Formula & Symmetry & System & Method & Remark & Result \\
\hline
PdLuLiGe & F$\bar{4}$3m & zirconium-for-lutetium substitution (Zr$_\text{Lu}$), 1 in every 8 substituted & DFT-r2SCAN & doubtful & substitution energy 0.9 eV \\
Pt$_{2}$La$_{2}$Ca & P4/mbm & - & DFT-PBEsol & - & bulk modulus 74 GPa \\
Au$_{2}$NaK$_{3}$As$_{2}$ & Pm & - & SevenNet-l3i5 (machine-learned potential) & - & energy of formation -0.5 eV per atom \\
BaPt2Al2 & P4/nmm & neutral Ba vacancy, 30-atom cell, from the pure elements & SevenNet-l3i5 (machine-learned potential) & - & defect formation energy 2.4 eV \\
CoP$_{2}$O$_{7}$ & C2 & neutral antisite cobalt on the phosphorus sublattice (Co$_\text{P}$), 30-atom supercell & DFT-r2SCAN & - & computed gap between filled and empty levels 0.000 eV \\
Ta5Sn & Cmmm & - & DFT-PBEsol & - & volume 18 Å³ per atom \\
HfCo$_{2}$Si$_{2}$ & I4/mmm & iridium-for-hafnium substitution (Ir$_\text{Hf}$), Ir doping level: 11.1% & rev-vdW-DF2 & - & density of states within about 0.4 eV of the Fermi level 0.553 states/eV per atom \\
AuPtCa$_{2}$ & Fm$\bar{3}$m & - & DFT-r2SCAN & - & density of states within about 0.4 eV of the Fermi level 0.448 states/eV per atom \\
AuYO$_{2}$ & P6$_{3}$/mmc & (10$\bar{1}$0) slab, 9.2 Å thick film & HSE06@PBE & - & electron affinity 2.4 eV \\
ilmenite-type MgGeO$_{3}$ & - & (10$\bar{1}$1) slab, 16.4 Å thick film & vdW-DF-cx & doubtful: it includes the strain energy of another functional's geometry & surface energy 1.9 J/m² \\
MoY$_{3}$C$_{3}$ & Cmcm & neutral antisite yttrium on the molybdenum sublattice (Y$_\text{Mo}$), 28-atom simulation cell, with respect to the elemental phases & PET-OMat-S (machine-learned potential) & - & defect formation energy 2.7 eV \\
CoTi$_{3}$Zr$_{3}$SeS & P$\bar{6}$ & - & PBEsol+DMFT & - & largest lasting moment of a d shell in the paramagnet 0.165 μB; largest instantaneous moment of a d shell 1.621 μB; mass enhancement of the quasiparticles 1.145 \\
TiN & - & antimony-for-titanium substitution (Sb$_\text{Ti}$), 1 in every 27 substituted & DFT-HSE06 & doubtful: it includes the strain energy of another functional's geometry & substitution energy 8.1 eV \\
YPSe$_{4}$ & P$\bar{1}$ & nanosheet, number of layers: 1 & DFT (LDA) & - & mean electron mass 0.87 electron masses \\
Nb$_{7}$BaO$_{9}$ & P4/mmm & cadmium-for-niobium substitution (Cd$_\text{Nb}$) (site 3 of 3), Cd doping level: 14.3% & AM05 & - & density of states within about 0.4 eV of the Fermi level 0.341 states/eV per atom \\
SnGe$_{2}$C & P$\bar{6}$m2 & neutral germanium-site vacancy (V$_\text{Ge}$) (next to 1 C), 32-atom simulation cell, with respect to the elemental phases & DFT-PBEsol & doubtful & defect formation energy 1.6 eV \\